When the ligand transfer O* + GeF4 → O-GeF3* + F*, which hands F to a top Si atom (originally bonded to 4 O) on amorphous SiO₂ at a free-OH density of 1.4 nm⁻² (1.45 nm² surface cell) is calculated with r2SCAN+rVV10 (remark: one patch of a glass that a learned potential made; the saddle covers only a later part of the step; the site is in a strained three-membered ring; the surface is metastable, as it has a lower form), the fluorine-silicon distance in the transition-state geometry, for the bond that forms is 2.10 Å, the germanium-oxygen distance in the transition-state geometry, for the bond that forms is 1.94 Å, the Ge-F separation at the saddle point (bond broken in the reaction) is 1.84 Å and the lower limit of the imaginary vibrational frequency at the transition state is 159 cm⁻¹.